Computed values

We ran r²SCAN on PrMg3 in Fm-3m and found that its ⟨ε2^inter⟩ (800–2500 nm) is 20.
When Ga1 Pd2 Pt3 in C2/m is calculated with r²SCAN, the ⟨ε2^inter⟩ (800–2500 nm) is 54.
We ran r²SCAN on Ge4 Pd3 Pt1 in Pm and found that its ⟨ε2^inter⟩ (800–2500 nm) is 30.
We ran r²SCAN on Hf3 In2 Pd1 Pt2 Zn1 in Amm2 and found that its ⟨ε2^inter⟩ (800–2500 nm) is 21.
We ran r²SCAN on Mg2PtGe in P63/mmc and found that its ⟨ε2^inter⟩ (800–2500 nm) is 17.
We ran r²SCAN on Au3 La1 Si2 in C2/m and found that its ⟨ε2^inter⟩ (800–2500 nm) is 35.
We ran r²SCAN on B2 Sc2 Zn1 in Cmmm and found that its ⟨ε2^inter⟩ (800–2500 nm) is 16.
When ScZrCr4 in I-4m2 is calculated with r²SCAN, the ⟨ε2^inter⟩ (800–2500 nm) is 34.
When CaRh3Si7 in R-3c is calculated with r²SCAN, the ⟨ε2^inter⟩ (800–2500 nm) is 17.
When Ag3 S2 Se2 Sn1 in C2 is calculated with r2SCAN+rVV10, the ⟨ε2^inter⟩ (800–2500 nm) is 5.9.
When Ag3 Cu2 Pd7 in Fmmm is calculated with r²SCAN, the ⟨ε2^inter⟩ (800–2500 nm) is 33.
When ordered SrZn2Ge1.5Si0.5 in P-4m2 is calculated with r²SCAN, the ⟨ε2^inter⟩ (800–2500 nm) is 14.